DFT results

MoZn5 (P-3m1) | r2SCAN | volume 14.2 Å³ per atom
Ni3V11Sc2 (#123) | r2SCAN | largest atomic moment 1.15 μB | magnetisation 0.00 T | size of the spin polarisation at Fermi level 0.00 % | lead of parallel spins over the best other order -10.8 meV per magnetic atom
OsScGe (#189) | PBEsol | shear modulus 90 GPa | Young's modulus 231 GPa
Zr3NbBe2B6 (P6/mmm), spin-orbit: if heavy | r2SCAN | resistivity at 300 K of a square wire 8 nm wide in r2SCAN, with any correction for spin-orbit coupling 28.2 μΩ cm
SnCrCuS3 (#62) | r²SCAN+rVV10 (remark: the magnetic order is undecided) | largest atomic moment 2.77 μB | magnetisation 0.31 T | lead of parallel spins over the best other order 0.0 meV per magnetic atom
rhombohedral Sb2Te3 (R-3m) | HSE06 | calculated least direct gap 0.48 eV
InSiPS (#36) | TASK | calculated excess of the least direct gap over the band gap in TASK 0.11 eV
Ca5Sm2Rh (Cmcm) | PBEsol | formation energy -0.15 eV per atom
TaFeBiNaO6 (#146) | r²SCAN+U | lowest optical vibration at Γ 98 cm⁻¹
CdBi2Se2S2 (#166) | r²SCAN+D4 | formation energy -0.53 eV per atom
2H-NbSe2 (P63/mmc) | r²SCAN+rVV10 | formation energy -1.01 eV per atom
Au7Pd5 (#10) | r2SCAN | volume 16.4 Å³ per atom
ZnHgMg2Sb4 (100) (#7) | r2SCAN | surface energy 0.42 J/m²
BaRbAsSe4 (#62) | r²SCAN+rVV10 | formation energy -1.14 eV per atom
Ti5Si3 (#193) | r2SCAN | root-mean-square Fermi velocity 2.88 10⁵ m/s | plasma frequency along a 2.26 eV | plasma frequency along b 2.26 eV | plasma frequency along c 3.12 eV
IrTa (#63), spin-orbit: if heavy | the Boltzmann equation for a metal (r²SCAN, scaled by Ziman's formula, with PBEsol's spin-orbit correction) | phonon-limited resistivity at 77 K by Ziman's formula in r2SCAN, with any correction for spin-orbit coupling 7.62 μΩ cm